Formula & Space group & Case & Theory & Remark & Result \\
\hline
Hg$_{2}$Pt$_{2}$Ga intermetallic & C2/c, #15 & - & vdW-DF2 & doubtful: it includes the strain energy of another functional's geometry & energy per atom referenced to the Immm structure -11.89 meV per atom \\
KBe$_{2}$BO$_{3}$H$_{2}$ & R32, #155 & - & r²SCAN & - & theoretical density 1.960 g/cc; average distance from each atom to its closest neighbor 1.552 Å; a-axis lattice constant 4.440 Å; unit cell dimension c 17.56 Å; avg. 1NN shell distance (H site) 1.438 Å \\
hafnium platinum sulfide HfPtS$_{4}$ & P1, #1 & at 6 GPa & HSE06+D3(BJ) & - & computed VBM–CBM gap 1.15 eV \\
Fe2Co2Si & R-3m & - & LDA & - & elastic modulus C$_{13}$ 125.3 GPa; elastic modulus C$_{33}$ 455.2 GPa; elastic modulus C$_{44}$ 98.58 GPa; maximum local spin moment 2.137 μB; E$_{MCA}$ (positive: easy axis, negative: easy plane) 0.089 meV per atom; magnetocrystalline anisotropy energy per unit volume (positive values favor an easy axis) 1.389 MJ/m³ \\